step in which adsorbed C<sub>2</sub>H<sub>5</sub> and adsorbed O react to give adsorbed C<sub>2</sub>H<sub>4</sub> and adsorbed OH on Rh(100) by optB88-vdW//rev-vdW-DF2 (remark: the same calculation in rev-vdW-DF2 missed its lab check; a lower path, on which other bonds change too, may exist) => activation energy relative to the separately adsorbed reactants 0.76 eV